{"formula": "MoFeIr2B2", "sg": "No. 31", "case": "-2% biaxial strain in the (010) plane", "xc": "GGA-PBEsol", "maximum first-shell bond length around iridium [Å]": 2.326, "relative change in the (010) interplanar spacing [%]": 2.737}
{"formula": "Ir2Pt2GeSi3", "sg": "No. 6", "case": "+1% biaxial strain in the (001) plane", "xc": "r²SCAN", "maximum first-shell bond length around iridium [Å]": 3.069, "relative change in the (001) interplanar spacing [%]": -0.869}